Simulation summary

r2SCAN meta-GGA run on CdTl2Te2 (Ibam, #72) finished: atomic volume = 36.3 Å3/atom
r2SCAN+D4 run on Hg2TeI3 (P21/c, #14) finished: atomic volume = 37.8 Å3/atom